Simulation summary

Formula  Space group  Method  Computed band gap [eV]  expt.
MgSiO₂(OH)₂  No. 6  HSE06+D3  7.28  -
NaGe₂N₃  No. 36  DD-r2SCANH with spin-orbit coupling  4.74  -
2H-plumbous iodide  -  HSE06 with spin-orbit coupling  2.04  band gap 2.32 eV (hexagonal, 298 K)
Ba(N3)Cl  P21/m  HSE  5.36  -